Calculated properties

With r²SCAN+rVV10, we obtain for Cs2SnS4 (space group C2/m) a V/N of 33.7 Å³ per atom. With r2SCAN, we obtain for RaMgGe (space group P4/nmm) a Vzz(Ge) of 2.78 ×10²¹ V/m², an electric field gradient asymmetry η at the germanium nucleus of 0.00, an unsigned quadrupole coupling constant (QCC) of Ge of 13.2 MHz and a highest-frequency Ge NQR line of 2.19 MHz. Calculations on the 119Sn Mössbauer spectrum of Ni3InSn5 (space group P6/mmm) with r2SCAN yield an average Mössbauer isomer shift (IS) referenced to CaSnO3 or SnO2 of 2.20 mm/s. Calculations on HfPd4In3 (space group I4/mmm) with r2SCAN yield an ε′(633 nm) of -5.2 and an imaginary part of the dielectric function at 633 nm of 19. Calculations on MnS3O9 (space group Cc) with r²SCAN+U yield an energy above the hull (EAH) of 35 meV per atom and a D_calc of 2.57 g/cm^3. With r2SCAN, we obtain for LaEu3V4O16 (space group C222) a conduction-band effective mass along a of 15 m0. Calculations on LiUF4 (space group C2/c) with r²SCAN+U shifted to the HSE06 gap yield a principal index of refraction at λ = 589 nm with vibration direction 14° from c of 1.59, a refractive index for 589 nm light polarised at an angle of 30° to the a-axis of 1.64 and an index of refraction for b-polarized light (589 nm) of 1.67. With r²SCAN+rVV10, we obtain for RbZnSnCl5 (space group C2/c) a rubidium 4p occupation number per atom of 6.0, an occupied Rb 4p band center relative to the valence band maximum of -9.98 eV, a zinc 3d occupation number per atom of 10, an occupied Zn 3d band center relative to the valence band maximum of -6.39 eV, a tin 5s occupation number per atom of 2.0 and an occupied Sn 5s band center relative to the valence band maximum of -4.71 eV. Calculations on CaAl2TeO6 (space group C2/c) with r2SCAN yield an energy above the hull (EAH) of 95 meV per atom, an atomization energy per atom of 5.48 eV atom⁻¹, a D_calc of 4.00 g/cm^3 and a formation energy per atom including spin-orbit coupling of -2.620 eV atom⁻¹. Calculations on Y2CSb (space group P6_3/mmc) with r2SCAN yield an E_form of -0.81 eV atom⁻¹. Calculations on Cs3Sc2PuTe6 (space group C2/m) with r²SCAN+rVV10 yield a cesium 5p occupation number per atom of 6.0, an occupied Cs 5p band center relative to the valence band maximum of -9.17 eV, a scandium 3d occupation number per atom of 1.6, an occupied Sc 3d band center relative to the valence band maximum of -2.03 eV, a plutonium 6d occupation number per atom of 2.1 and a plutonium 5f occupation number per atom of 5.4. With r2SCAN, we obtain for CsRbYb2P2 (space group P4mm) a bandgap (r2SCAN, SOC not included) of 0.14 eV. Calculations on Ba2Cu2PtO6 (space group Cm) with r²SCAN+U yield a Bader partial charge averaged over Ba sites of 1.58 e, a Bader partial charge averaged over Cu sites of 0.94 e, a Bader partial charge averaged over Pt sites of 1.66 e and a Bader partial charge averaged over O sites of -1.12 e. With r2SCAN, we obtain for SrSc(BO3)2 (space group R-3) an Im ε_inter at ħω = 0.5 eV of 0.41, an Im ε_inter at ħω = 0.75 eV of 3.3, an Im ε_inter at ħω = 1 eV of 4.3, an Im ε_inter at ħω = 1.25 eV of 2.9, an Im ε_inter at ħω = 1.5 eV of 1.7 and an Im ε_inter at ħω = 2 eV of 0.88. Calculations on VCoGa (space group P6_3/mmc) with r2SCAN yield an E_form of -0.20 eV atom⁻¹. With r²SCAN+U, we obtain for Sr3CoTa2O9 (space group P-3m1) a computed minimum direct band gap of 2.75 eV and a computed energy gap including spin-orbit interaction of 2.57 eV. With r²SCAN shifted to the HSE06 gap, we obtain for NaEuBO3 (space group C2/m) a n∞ of 1.78, a high-frequency dielectric constant of 3.18, a real part of the complex refractive index at 589 nm of 1.85, a static electronic birefringence of 0.056, an optical birefringence at 589 nm of 0.105 and a direct absorption onset at α = 1 μm⁻¹ of 2.49 eV. With r2SCAN, we obtain for YZn4Ga2 (space group Cmmm) a gallium 4p occupation number per atom of 3.0 and an occupied Ga 4p band center relative to the Fermi level of -3.45 eV. Calculations on K2NaGaSb2 (space group Ibam) with r²SCAN+rVV10 yield an unsigned quadrupole coupling constant (QCC) of Na of 1.87 MHz, a highest-frequency Na NQR line of 0.945 MHz, a Vzz(Ga) of 0.67 ×10²¹ V/m², an electric field gradient asymmetry η at the gallium nucleus of 0.75, an unsigned quadrupole coupling constant (QCC) of Ga of 2.78 MHz and a highest-frequency Ga NQR line of 1.52 MHz. With r²SCAN+rVV10, we obtain for La6Ge2Te3S (space group C2/m) an absorption cross section per unit volume of a small sphere in water from 400 to 700 nm of 14 μm²/μm³ and an absorption cross section per unit volume of a small sphere in water from 700 to 1350 nm of 8.2 μm²/μm³. Calculations on TlMgMnBr5 (space group C2/c) with r²SCAN+U+rVV10 yield an AFM ordering temperature (TN) of 2.0 K, a T_MFA of 2.9 K, a ΘCW of -4.0 K, a bandwidth of the spin-wave dispersion of 0.33 meV, a max. magnon speed of 0.22 km s⁻¹ and a lowest spin-wave speed c_min of 0.13 km s⁻¹. With r²SCAN+rVV10, we obtain for C17H11BrN2 (space group P-1) an energy above the hull (EAH) of 252 meV per atom, an atomization energy per atom of 5.37 eV atom⁻¹ and a D_calc of 1.71 g/cm^3. With r2SCAN, we obtain for Ca2Ag5Al5 (space group Amm2) a colour parameter L* of 82, an a* of 0.00, a yellowness (b*) of -1 and a C*ab of 1. Calculations on VBO4 (space group P-1) with r2SCAN yield a vanadium 3d occupation number per atom of 2.9, an occupied V 3d band center relative to the valence band maximum of -3.50 eV, a boron 2p occupation number per atom of 0.9, an occupied B 2p band center relative to the valence band maximum of -5.26 eV, an oxygen 2p occupation number per atom of 4.8 and an occupied O 2p band center relative to the valence band maximum of -2.71 eV. Calculations on ZrTi2InB (space group P4/mmm) with r2SCAN yield an indium 5p occupation number per atom of 2.6, an occupied In 5p band center relative to the Fermi level of -2.03 eV, a boron 2p occupation number per atom of 2.7 and an occupied B 2p band center relative to the Fermi level of -2.42 eV. Calculations on NaGeTaO5 (space group C2/c) with r2SCAN yield an oxygen 2p occupation number per atom of 5.0 and an occupied O 2p band center relative to the valence band maximum of -2.03 eV. Calculations on DyAgSe2 (space group I41md) with r2SCAN yield an ab-plane effective electron mass of 0.29 m0 and an effective electron mass in the c direction of 0.16 m0. Calculations on Ni2PdPtGe2 (space group P4mm) with r2SCAN yield a Bader partial charge averaged over Ni sites of -0.03 e, a Bader partial charge averaged over Pd sites of -0.14 e, a Bader partial charge averaged over Pt sites of -0.51 e and a Bader partial charge averaged over Ge sites of 0.36 e. Calculations on C20H22F6S2Sb (space group P-1) with r²SCAN+rVV10 yield a hydrogen 1s occupation number per atom of 0.7, an occupied H 1s band center relative to the valence band maximum of -5.22 eV, a sulfur 3p occupation number per atom of 3.7, an occupied S 3p band center relative to the valence band maximum of -3.91 eV, a fluorine 2p occupation number per atom of 5.6 and an occupied F 2p band center relative to the valence band maximum of -4.80 eV. With r2SCAN, we obtain for Sr4RhAg3 (space group Pmm2) a visible light transmittance of a 10 nm film of 37 %, a hyperbolic bandwidth of 0.00 eV and an average interband dielectric loss factor ε″ over the 800–2500 nm band of 24. Calculations on Bi(CO3)F (space group P-62m) with r2SCAN yield an E_form of -1.68 eV atom⁻¹. Calculations on Sr3Mg3Ag2 (space group Pnma) with r2SCAN yield a Bader partial charge averaged over Sr sites of 1.24 e, a Bader partial charge averaged over Mg sites of 0.40 e and a Bader partial charge averaged over Ag sites of -2.45 e.